Within TM, TiRh2Al5 [Cm, No. 8] is found to have a near-Fermi-level density of states (DOS, window half-width ≈ 0.2 eV) of 0.514 states/eV per atom.
Within vdW-DF3-opt1, BTe [Fmm2] is found to have a V/N of 21.0 Å³ per atom.